Calculated properties

transition-state theory on PBEsol with r²SCAN+rVV10's prefactor predicts that a lone Ir adatom on 3% biaxially compressed Pt(111) (remark: not checked against measurements) has a hopping rate per path in the easiest direction at 25 °C of 2.6e+08 s⁻¹, a hopping rate per path in the easiest direction at 100 °C of 1.5e+09 s⁻¹, a hopping rate per path in the easiest direction at 250 °C of 1e+10 s⁻¹ and a hopping rate per path in the easiest direction at 400 °C of 3e+10 s⁻¹.
optB88-vdW//rev-vdW-DF2 gives the I adatom on Si-terminated tetragonal WSi2(112) at an initial O coverage of 14.5 nm⁻² (slab area 1.24 × 10⁻¹⁴ cm² per cell) (remark: the same calculation in rev-vdW-DF2 missed its lab check on clean surfaces; the surface itself rearranges; the layer rearranges into a lower form than its reference; may include a further rebuilding of the surface) an adsorption energy (negative values indicate binding) of -1.89 eV and a weakening of adsorption relative to the clean surface (positive if weaker) of 0.87 eV.
r2SCAN meta-GGA gives substitutional Mn on an Mo site at the coincidence interface between tetragonal MoSi2(110) and Si-terminated cubic 3C-SiC(111) (solute coverage 1 atom per 0.71 nm², 4:9 coincidence cell, 0.1° rotation, SiC strained -2% and -2.3%) (remark: this method missed its lab check; an idealized interface, with no sites tried inside the SiC) an effect of solute on work of separation, per solute atom, Rice-Wang (positive = cohesion-enhancing, negative = embrittling), MoSi2-side fracture surface carrying the solute of -0.13 eV and a change in interfacial work of separation ΔW_sep per area, solute on the MoSi2 side after fracture of -0.03 J/m².
PBE0-D3(BJ)/SMD//B3LYP-D4 gives Ge-H scission by OH⁻ (aq., Ge(GeH3)(SiH3)2-H cluster for SiGe) (microsolvated by 3 additional H2O, c(etchant) = 1 mol/L, direct path without an adduct) (remark: this method missed its lab check; ωB97M-V's barriers for Ge and SiGe are far above those from measured etch rates) a ΔG‡(25 °C, largest rise from reactants or any earlier minimum) of 129.1 kJ/mol and a base-10 logarithm of the per-bond Eyring rate in s⁻¹ at 25 °C and an etchant concentration of 1 mol L⁻¹ of -9.8.
r²SCAN+rVV10 predicts that the reaction Se-Se + H2O → Se-OH + H-Se of one molecule with one Se-Se bond in amorphous As2Se3 (at one 2.37 Å bond picked as typical, with the attacked Se bonded to 1 Se and 1 As, and the leaving Se to 1 Se and 1 As at an angle of 101° to the bond, at the transition state) (remark: a learned potential made the glass) has an attacked-Se Bader charge of 0.22 e, a QTAIM charge of the leaving Se atom of -0.40 e, a Bader charge on the O atom of the molecule of -1.08 e and an atoms-in-molecules (AIM) net charge of the transferred hydrogen of 0.31 e.
r²SCAN on HSE06 geometries gives Tc on a lattice site (Tc_C) in cubic diamond (C) (charge +1, spin 1, about Td symmetry, nucleus: C with 4 C at 1.52 to 1.54 Å, 5.06 Å from the atom with the most spin, mean of 12 alike) (remark: in a test radical the isotropic part was over 25% off the all-electron value) a carbon-13 contact hyperfine coupling of 0.82 MHz and a dipolar ¹³C hyperfine coupling constant T (A∥ = a_iso + 2T) of 0.19 MHz.
HSE06 (partly with r²SCAN force constants) + T-matrix and Boltzmann transport gives a Co-for-B substitution (Co_B) in zinc-blende BN (defect conc. 1E20/cm³, zero charge, 2 unpaired e⁻) (remark: the same calculation in r2SCAN missed its lab check; leaves out scattering by the defect's spin or reorientation; rough, as its electronic state depends on the k-points; the force constants are rough) an average phonon-defect scattering rate at 3 THz of 2.6 ns⁻¹, an average phonon-defect scattering rate at 4 THz of 15 ns⁻¹, an average phonon-defect scattering rate at 6 THz of 640 ns⁻¹, an average phonon-defect scattering rate at 8 THz of 230 ns⁻¹, an average phonon-defect scattering rate at 12 THz of 180 ns⁻¹ and an average phonon-defect scattering rate at 16 THz of 150 ns⁻¹.
B3LYP-D4/C-PCM predicts that the second transition state in the aqueous cleavage of the Si-F bond of Si(OH)3-F by water (4 further explicit waters, in pure water, associative path; at this point: H transfer) has a Si–F distance to the leaving group of 1.728 angstrom and an unsigned wavenumber of the imaginary mode of 498 cm^-1.